wurtzite AlN (space group P63mc), Zn on Al's site next to a vacancy of N, net spin 1 μB at charge +1 and 0 μB at charge 0 by hybrid DFT (HSE06) → mass-weighted lattice relaxation ΔQ between the +1 and 0 charge states 2.87 amu^½ Å, ΔR_max between charge states +1 and 0 0.33 Å
tetragonal SrTiO3 (space group I4/mcm), Ir on Ti's site, net spin 1 μB at charge 0 and 0 μB at charge -1 by DFT (r2SCAN) (remark: depends on the cell's size; may include a distortion of the host itself) → mass-weighted lattice relaxation ΔQ between the 0 and -1 charge states 1.47 amu^½ Å, ΔR_max between charge states 0 and -1 0.06 Å
4H-SiC (space group P63mc), As on Si's site next to vanadium (V, which isn't a vacancy) on Si's site, on the hexagonal site of Si and the quasi-cubic site of Si, net spin 1 μB at charge +1 and 2 μB at charge 0 by hybrid DFT (HSE06) → mass-weighted lattice relaxation ΔQ between the +1 and 0 charge states 0.65 amu^½ Å, ΔR_max between charge states +1 and 0 0.07 Å
beta-silicon nitride, hydrogen–carbon complex (H_i–C_N), 3-fold Si-coordinated N site, mean distance 1.74 Å, total magnetic moment 1 μB for q = -1 and 0 μB for q = -2, metastable configuration for q = -1 by DFT (r2SCAN) (remark: one charge is never the lowest (negative U); the pair isn't bound at some charges) → mass-weighted lattice relaxation ΔQ between the -1 and -2 charge states 1.58 amu^½ Å, ΔR_max between charge states -1 and -2 1.00 Å
anatase (titanium dioxide), substitutional vanadium on the titanium site, total magnetic moment 1 μB for q = +2 and 0 μB for q = +1 by DD-r2SCAN (remark: the same atoms are lower as another defect) → mass-weighted lattice relaxation ΔQ between the +2 and +1 charge states 2.45 amu^½ Å, ΔR_max between charge states +2 and +1 0.20 Å
cubic scandium oxide (space group Ia-3, No. 206), substitutional fluorine on the oxygen site (F_O), total magnetic moment 1 μB for q = 0 and 0 μB for q = -1 by HISS → mass-weighted lattice relaxation ΔQ between the 0 and -1 charge states 1.89 amu^½ Å, ΔR_max between charge states 0 and -1 0.13 Å
rhombohedral perovskite lanthanum aluminate, substitutional magnesium on the aluminum site (Mg_Al), total magnetic moment 3 μB for q = +2 and 2 μB for q = +1 by DD-r2SCAN → mass-weighted lattice relaxation ΔQ between the +2 and +1 charge states 2.76 amu^½ Å, ΔR_max between charge states +2 and +1 0.19 Å
Cu2O (space group Pn-3m), Mg on Cu's site, net spin 1 μB at charge 0 and 0 μB at charge -1, in a metastable form at charge -1 by HISS (remark: it has rearranged away from the named sites) → mass-weighted lattice relaxation ΔQ between the 0 and -1 charge states 11.98 amu^½ Å, ΔR_max between charge states 0 and -1 0.75 Å
silicon (Si), antimony–platinum complex (Sb_Si–Pt_Si), total magnetic moment 0 μB for q = +1 and 1 μB for q = 0 by HISS → mass-weighted lattice relaxation ΔQ between the +1 and 0 charge states 2.04 amu^½ Å, ΔR_max between charge states +1 and 0 0.12 Å
sphalerite (zinc sulfide), substitutional lead on the zinc site (Pb_Zn), total magnetic moment 1 μB for q = +1 and 0 μB for q = 0 by DFT (r2SCAN) → mass-weighted lattice relaxation ΔQ between the +1 and 0 charge states 1.67 amu^½ Å, ΔR_max between charge states +1 and 0 0.11 Å
o-hafnium oxide (space group Pca21, No. 29), substitutional carbon on the oxygen site (C_O), O site, CN = 4 (Hf), d_avg = 2.18 Å, M = 1 μB (q = +3), 0 μB (q = +2) by HISS (remark: it has rearranged away from the named sites) → mass-weighted lattice relaxation ΔQ between the +3 and +2 charge states 2.93 amu^½ Å, ΔR_max between charge states +3 and +2 0.16 Å
extra O atom at an interstitial site near the amorphous Hf0.5Zr0.5O2/amorphous SiO2 interface, 5.8 Å from interface 2 in a-Hf0.5Zr0.5O2, bonded to 2 O for q = +2 and to 1 Hf + 2 Zr for q = -2 by hybrid DFT (HSE06) (remark: one site in one model; a metastable level; its depth differs with its charge; this method missed its lab check; includes rebonding) → 1D configuration coordinate offset ΔQ, charge states +2/+1 21.0 amu^½ Å